PBE0-D3(BJ) run on gas-phase reaction Ru(acac)2(cod) + H2 → RuH(acac)(cod) + Hacac, acac: acetylacetonato, cod: 1,5-cyclooctadiene (remark: not checked against measurements) finished: enthalpy of reaction at 298 K = 50.2 kJ mol⁻¹, ΔS of reaction at T = 298 K and p = 1 bar = 102 J/(mol K)
r2SCAN-D4//ωB97X-D3(BJ) run on gas-phase silylation Ir(EtCp)(chd) + SiH4 → Ir(SiH3)(chd) + EtCpH, EtCpH: 1-ethylcyclopentadiene, chd: 1,3-cyclohexadiene (remark: not checked against measurements) finished: ΔH_rxn at 298 K = 193.7 kJ mol⁻¹
ωB97M-V//PBE0-D3(BJ) run on gas-phase reaction Si3H8 → Si2H6 + SiH2 (remark: not checked against measurements) finished: enthalpy of reaction at 298 K = 222.8 kJ mol⁻¹
PBE0-D3(BJ) run on gas-phase reaction AlH(CH3)F → AlF + CH4 (remark: not checked against measurements) finished: enthalpy of reaction at 298 K = 54.9 kJ mol⁻¹, molar reaction entropy at 298 K, 1 bar = 103 J/(mol K)